Calculated properties

non-crystalline InGaZnO4 formed by cooling at 270 kelvin per picosecond, O atom (neighbours In at 2.05 Å (which has 5 O), In at 2.08 Å (5 O), Zn at 2.14 Å (5 O)), defect-free, quenched sample 4
functional: DFT (r2SCAN)
remark: not checked against measurements; a learned potential made the glass
initial-state O 1s binding energy relative to the average for oxygen in the defect-free film: -0.54 eV

amorphous In-Ga-Zn oxide (In:Ga:Zn = 2:1:1), O atom (bonded to 3 In and 1 Zn; 3.10 Å from the defect) at interstitial H (charge -1; as H on metal; nearest metals Zn at 1.6 Å, In at 1.8 Å, In at 3.2 Å, In at 3.4 Å and Ga at 3.5 Å)
functional: DFT (r2SCAN)
remark: not checked against measurements; a learned potential made the glass; usually not the lowest form at this charge; includes a lasting rearrangement of the glass; without the cell's charged background, about 0.2 eV higher per unit of positive charge; with the core hole its sign may differ
initial-state O 1s binding energy relative to the average for oxygen in the defect-free film: 0.22 eV
initial-state O 1s core-level binding energy shift relative to the same atom in the defect-free structure: 0.00 eV

amorphous In-Ga-Zn oxide (In:Ga:Zn = 1:1:2), O atom (bonded to 1 Ga and 2 Zn; 2.71 Å from the defect) at an O vacancy holding one H (charge +1; as H on metal; the missing O was bonded to 1 In, 1 Ga and 2 Zn; nearest metals Zn at 1.9 Å, Ga at 1.9 Å, In at 2.2 Å, Zn at 2.4 Å and In at 3.4 Å)
functional: DFT (r2SCAN)
remark: not checked against measurements; a learned potential made the glass; without the cell's charged background, about 0.2 eV higher per unit of positive charge; with the core hole its sign may differ
initial-state O 1s binding energy relative to the average for oxygen in the defect-free film: -0.09 eV
initial-state O 1s core-level binding energy shift relative to the same atom in the defect-free structure: 0.14 eV

In-Ga-Zn oxide (amorphous, 3:1:2 metal atomic ratio), O atom (bonded to 2 In, 1 Ga and 1 Zn; 3.04 Å from the defect) at interstitial H (charge -1; as H on metal; nearest metals Zn at 1.8 Å, In at 1.8 Å, Ga at 2.3 Å, Zn at 2.6 Å and In at 3.5 Å)
functional: DFT (r2SCAN)
remark: not checked against measurements; a learned potential made the glass; usually not the lowest form at this charge; without the cell's charged background, about 0.2 eV higher per unit of positive charge; with the core hole its sign may differ
initial-state O 1s binding energy relative to the average for oxygen in the defect-free film: 0.43 eV
initial-state O 1s core-level binding energy shift relative to the same atom in the defect-free structure: 0.17 eV

In-Ga-Zn oxide (amorphous, 10:1:1 metal atomic ratio), O atom (neighbours Zn at 2.02 Å (which has 5 O), In at 2.12 Å (5 O), In at 2.19 Å (6 O), In at 2.23 Å (6 O); 2.54 Å from the defect) at an O vacancy (charge 0; the missing O was bonded to 4 In; nearest metals In at 1.7 Å, In at 2.3 Å, In at 2.6 Å, In at 2.7 Å and Ga at 3.4 Å)
functional: DFT (r2SCAN)
remark: not checked against measurements; a learned potential made the glass; it may ionize in a larger cell; with the core hole its sign may differ
initial-state O 1s binding energy relative to the average for oxygen in the defect-free film: 0.06 eV
initial-state O 1s core-level binding energy shift relative to the same atom in the defect-free structure: 0.45 eV

amorphous In-Ga oxide (In:Ga = 1:1), O atom (bonded to 3 In and 1 Ga; to 2 In and 1 Ga without the defect; 3.63 Å from the defect) at interstitial H (charge -1; as a hydroxyl; nearest metals Ga at 2.5 Å, Ga at 2.5 Å, Ga at 2.5 Å, In at 2.5 Å and Ga at 3.1 Å)
functional: DFT (r2SCAN)
remark: not checked against measurements; a learned potential made the glass; metals trap two of the electrons, and in HSE06 such forms are almost never as stable as charge +1; includes a lasting rearrangement of the glass; without the cell's charged background, about 0.2 eV higher per unit of positive charge; with the core hole its sign may differ
initial-state O 1s binding energy relative to the average for oxygen in the defect-free film: 0.10 eV
initial-state O 1s core-level binding energy shift relative to the same atom in the defect-free structure: 0.54 eV

In-Ga-Zn oxide (amorphous, 1:3:2 metal atomic ratio), O atom (bonded to 2 Ga and 2 Zn; 2.97 Å from the defect) at an O vacancy holding one H (charge +1; as H on metal; the missing O was bonded to 1 In, 1 Ga and 2 Zn; nearest metals Ga at 1.8 Å, Zn at 1.9 Å, In at 2.4 Å, Zn at 2.6 Å and Ga at 3.6 Å)
functional: DFT (r2SCAN)
remark: not checked against measurements; a learned potential made the glass; without the cell's charged background, about 0.2 eV higher per unit of positive charge; with the core hole its sign may differ
initial-state O 1s binding energy relative to the average for oxygen in the defect-free film: 0.65 eV
initial-state O 1s core-level binding energy shift relative to the same atom in the defect-free structure: -0.10 eV

amorphous oxide of In and Ga in the atomic ratio 3:1, O atom (bonded to 3 In; to 4 In without the defect; 3.23 Å from the defect) at interstitial H (charge +1; as a hydroxyl; nearest metals Ga at 2.4 Å, In at 2.5 Å, Ga at 2.5 Å, In at 2.6 Å and In at 3.3 Å)
functional: DFT (r2SCAN)
remark: not checked against measurements; a learned potential made the glass; without the cell's charged background, about 0.2 eV higher per unit of positive charge; with the core hole its sign may differ
initial-state O 1s binding energy relative to the average for oxygen in the defect-free film: -0.17 eV
initial-state O 1s core-level binding energy shift relative to the same atom in the defect-free structure: -0.10 eV

amorphous-phase In2O3, O atom (bonded to 4 In; 2.75 Å from the defect) at interstitial H (charge -1; as H on metal; nearest metals In at 1.8 Å, In at 1.9 Å, In at 2.8 Å, In at 2.9 Å and In at 3.5 Å)
functional: DFT (r2SCAN)
remark: not checked against measurements; a learned potential made the glass; usually not the lowest form at this charge; without the cell's charged background, about 0.2 eV higher per unit of positive charge; with the core hole its sign may differ
initial-state O 1s binding energy relative to the average for oxygen in the defect-free film: 0.64 eV
initial-state O 1s core-level binding energy shift relative to the same atom in the defect-free structure: 0.31 eV

amorphous In-Ga-Zn oxide (In:Ga:Zn = 4:1:1), O atom (bonded to 2 In and 1 Ga; 3.14 Å from the defect) at interstitial H (charge +1; as a hydroxyl; nearest metals In at 2.4 Å, In at 2.8 Å, In at 2.8 Å, In at 2.9 Å and Ga at 3.0 Å)
functional: DFT (r2SCAN)
remark: not checked against measurements; a learned potential made the glass; without the cell's charged background, about 0.2 eV higher per unit of positive charge; with the core hole its sign may differ
initial-state O 1s binding energy relative to the average for oxygen in the defect-free film: -0.03 eV
initial-state O 1s core-level binding energy shift relative to the same atom in the defect-free structure: 0.12 eV

In-Ga-Zn oxide (amorphous, 1:1:4 metal atomic ratio), O atom (bonded to 2 Ga and 2 Zn; to 1 Ga and 3 Zn without the defect; 2.40 Å from the defect) at an O vacancy holding one H (charge +1; as H on metal; the missing O was bonded to 1 Ga and 3 Zn; nearest metals Ga at 1.7 Å, Zn at 1.9 Å, Zn at 2.5 Å, Zn at 2.6 Å and Zn at 3.2 Å)
functional: DFT (r2SCAN)
remark: not checked against measurements; a learned potential made the glass; includes a lasting rearrangement of the glass; without the cell's charged background, about 0.2 eV higher per unit of positive charge; with the core hole its sign may differ
initial-state O 1s binding energy relative to the average for oxygen in the defect-free film: 0.07 eV
initial-state O 1s core-level binding energy shift relative to the same atom in the defect-free structure: 0.20 eV

amorphous oxide of Ga and Zn in the atomic ratio 1:1, O atom (bonded to 4 Zn; 3.02 Å from the defect) at interstitial H (charge +1; as a hydroxyl; nearest metals Zn at 2.4 Å, Zn at 2.4 Å, Zn at 2.5 Å, Ga at 2.6 Å and Ga at 2.7 Å)
functional: DFT (r2SCAN)
remark: not checked against measurements; a learned potential made the glass; includes a lasting rearrangement of the glass; without the cell's charged background, about 0.2 eV higher per unit of positive charge; with the core hole its sign may differ
initial-state O 1s binding energy relative to the average for oxygen in the defect-free film: -0.42 eV
initial-state O 1s core-level binding energy shift relative to the same atom in the defect-free structure: -0.11 eV

In-Ga-Zn oxide (amorphous, 1:3:6 metal atomic ratio), O atom (bonded to 1 Ga and 3 Zn; 3.04 Å from the defect) at an O vacancy holding one H (charge +1; as H on metal; the missing O was bonded to 2 Ga and 2 Zn; nearest metals Ga at 1.9 Å, Zn at 2.1 Å, Zn at 2.5 Å, Ga at 3.0 Å and Zn at 3.1 Å)
functional: DFT (r2SCAN)
remark: not checked against measurements; a learned potential made the glass; without the cell's charged background, about 0.2 eV higher per unit of positive charge; with the core hole its sign may differ
initial-state O 1s binding energy relative to the average for oxygen in the defect-free film: -0.04 eV
initial-state O 1s core-level binding energy shift relative to the same atom in the defect-free structure: -0.22 eV

In-Ga-Zn oxide (amorphous, 4:2:3 metal atomic ratio), O atom (bonded to 2 In, 1 Ga and 1 Zn; 3.04 Å from the defect) at interstitial H (charge -1; as H on metal; nearest metals Zn at 1.8 Å, In at 1.9 Å, Zn at 3.0 Å, Zn at 3.1 Å and In at 3.2 Å)
functional: DFT (r2SCAN)
remark: not checked against measurements; a learned potential made the glass; usually not the lowest form at this charge; without the cell's charged background, about 0.2 eV higher per unit of positive charge; with the core hole its sign may differ
initial-state O 1s binding energy relative to the average for oxygen in the defect-free film: 0.23 eV
initial-state O 1s core-level binding energy shift relative to the same atom in the defect-free structure: -0.23 eV